With HSEsol, we obtain for Lu4SnN2S (space group P-6m2) (on the lattice of Sc4SnN2S) a DOS near EF (about ±0.2 eV) of 0.205 states/eV per atom. Calculations on C₃Nb₂TaW₃ (space group No. 156) with PET-OMat-S (machine-learned potential) (remark: without LO-TO splitting) yield a highest Γ-point phonon frequency of 643 cm⁻¹.